Simulation summary

According to DD-r2SCANH, FrRb₂Ag₃Bi₂ (R3̄m) has a calculated lowest direct band-gap energy E_dir of 1.993 eV.